DFT results

| crystal | space group | system | functional | remark | result |
|---|---|---|---|---|---|
| Sr2CaBN3 | P4/mmm, tetragonal | - | DFT-r2SCAN | - | a 3.716 Å; c-axis lattice parameter 8.378 Å; D_calc 3.849 g/cm3; average nearest-neighbor distance 1.976 Å |
| ScBN2 | R3m, rhombohedral | - | DFT-HSE06 | - | calculated direct gap Eg,dir 3.303 eV |
| Lu4O | Pm-3m | - | DFT-HSE06 | doubtful | DOS within ~0.2 eV of EF 1.033 states/eV per atom |
| Sc3CoAl3Ge2 | P-62m, hexagonal | +1.5% biaxial strain parallel to (10-10) | SCAN+rVV10 | - | DOS within ~0.2 eV of EF 0.290 states/eV per atom; energy difference ΔE with respect to the unstrained lattice 4.856 meV/atom; ⟨σ∥⟩ (tension positive) 3.442 GPa |